When the band of the N-H stretch of hydrogen-bonded NH2 bonded to Si (the higher in wavenumber of 2 such; one mode per cell) at the reacting site before the step N-H* + N-Hf(NH2)3* → (N)2Hf(NH2)2* + NH3 (earlier: HfCl4 binds at N-H and loses Cl as HCl, then NH3 replaces the grafted group's Cl with NH2, releasing HCl (three times)) on β-Si3N4(0001) functionalized with NH2 at 6.0/nm² and NH at 6.0/nm² (1.5 nm² supercell) is calculated with PBEsol, the average interatomic distance in the bonds that stretch is 1.041 Å. We ran LAK on r²SCAN geometries on an O atom (bonded to 1 Ga and 2 Zn at 1.81 to 1.93 Å) in amorphous Ga-Zn oxide (Ga:Zn = 1:5) (defect-free, quenched sample 7) (remark: such values missed their lab check; a learned potential made the glass) and found that its ¹⁷O quadrupole coupling C_Q (eQV_zz/h) is 3.52 MHz. When a C interstitial defect next to substitutional Zn in diamond cubic Si (Fd-3m) (total spin moment of 0 μB in the 0 charge state and 1 μB in the -1 charge state, with a metastable structure in the 0 charge state) is calculated with r2SCAN (remark: the same atoms are lower as another defect; such energies were too low in their lab check), the vertical emission energy for radiative electron capture at charge state 0 is 0.35 eV, the E_abs for electron photoemission to the conduction band from q = -1 (vertical) is 0.46 eV, the E_em for hole capture at q = -1 (vertical, if radiative) is 0.31 eV and the Franck-Condon photoionization energy for hole release from charge 0 is 0.42 eV. We ran HSE06 on Cl at the C position next to Al at the Si position in 4H-SiC (charge-state-specific ground-state geometry) (remark: not checked against measurements) and found that its (+1/0) charge transition level above the VBM is 2.43 eV, its pressure coefficient of the energy separation from the VBM up to the (+1/0) level is 5 meV/GPa and its pressure coefficient of the (+1/0) transition level relative to the conduction band, as depth below the CBM is -3 meV/GPa.